formula  space group  system  functional  remark  result
GaAs  F$\bar{4}$3m, #216  O on As's site at the As core of the 30° Shockley partial, Burgers vector 1/6⟨112⟩, line along ⟨110⟩, glide plane (111), core structure: glide set, with its core atoms paired along the line, one defect per 16.0 Å of line  HSE06 on r2SCAN geometries  the same calculation in r2SCAN missed its lab check in Si; includes the potential of a charged line, which depends on the cell  binding energy to the dislocation (positive if they attract, Fermi level 0.12 eV above the valence band) 0.58 eV; binding energy to the dislocation (positive if they attract, Fermi level 0.93 eV above the valence band) 2.20 eV
a free-standing (10-10) film of 6 cation layers cut from wurtzite (P63mc) AlN  -  2×1 cell, with 2 H2O taken up on each face per 31 Å² cell  r2SCAN on r2SCAN+rVV10 geometries  the same calculation in r2SCAN+rVV10 missed its lab check  surface energy (mean of both faces, relative to the crystal and free H2O at 0 K) -0.99 J/m2; energy change from the bare film (per H2O taken up, negative if favorable) -3.304 eV